First-principles data

Calculations on the titanium-yttrium pair (Ti_Hf–Y_Hf) in monoclinic HfO2 (space group P21/c) (lowest formation energy configuration for each q) with DD-r2SCAN (remark: the pair may not be bound; the supercell may bias an open shell's anisotropy; not checked against measurements) yield a lowest of the three principal elastic dipole components, charge -2, Fermi level pinned to the VBM (positive = lattice dilation) of 4.9 eV, a second-largest principal value of the elastic dipole tensor Pij at q = -2 with the Fermi level at the valence band edge (positive sign for expansion) of 6.8 eV and an elastic dipole tensor, max. principal value (q = -2, EF at VBM, > 0 for expansion) of 15.9 eV.

Calculations on niobium phosphide (NbP) (space group I41md) (NbAs-type phase, under pure shear stress on (001) along [110]) with r2SCAN meta-GGA yield a shortest interatomic distance d(Nb–P) at the highest stress for pairs that were neighbours before straining of 2.47 angstrom and a longest Nb-P distance at maximum stress among pairs that are neighbours in the undeformed lattice of 2.74 angstrom.

With r2SCAN+rVV10//rev-vdW-DF2, we obtain for the step Ru(acac)3* → Ru(acac)2* + acac* on the (10-15) face of ruthenium precovered by 1.2 acetylacetonate adsorbates per nm² (1.69 nm² cell, acac: acetylacetonate) (remark: the same calculation in rev-vdW-DF2 missed its lab check on clean surfaces' barriers; the barrier may be far too high, as the path may not begin at the reactant's lowest pose) a forward activation barrier from the adsorbed reactant of 0.78 eV, an energy of the activated complex relative to the reactant in the gas phase of -4.68 eV and an ETS(covered) − ETS(clean), both relative to the gas phase of 1.07 eV.

With rev-vdW-DF2, we obtain for gaseous Co(cod)(C5H5) (from the crystal structure (P21/c, Z = 4, primitive cell)) a harmonic wavenumber of the lowest-frequency vibrational mode of 11 cm-1.